Calculated properties

non-crystalline HfO₂ with 6.7 surface OH groups per square nanometer, inhibitor layer of pyrrole (bound by pyrrole + OH* → C4H4N* + H2O), supercell area of 1.19 nm² / rev-vdW-DF2//r2SCAN+rVV10 (remark: r2SCAN+rVV10 missed its lab check on layers' densities and losses; one patch of a glass that a learned potential made; the full layer is unfavourable at 200 °C and 100 Pa) / reaction energy per added molecule from 2.5 to 3.3 per nm² 0.48 eV / reaction energy per added molecule from 3.3 to 4.2 per nm² 1.18 eV
MnP-type RhGe, r2SCAN-optimized geometry with lattice parameters b < a < c / HSE06 + Boltzmann transport with a constant relaxation time (remark: the same calculation in r2SCAN missed its lab check on Hall coefficients for a constant mean free path; a component's sign depends on the scattering that is assumed; so anisotropic that a polycrystal's value can lie far from the mean) / ordinary R_H (B ∥ a, B → 0, 295 K) 2.97 ×10⁻¹⁰ m³/C / ordinary R_H (B ∥ b, B → 0, 295 K) -1.20 ×10⁻¹⁰ m³/C / ordinary weak-field Hall coefficient at 295 K with the field along the c axis (negative for electron-like carriers) 3.28 ×10⁻¹⁰ m³/C / directionally averaged low-field Hall coefficient R_0 at T = 295 K 1.68 ×10⁻¹⁰ m³/C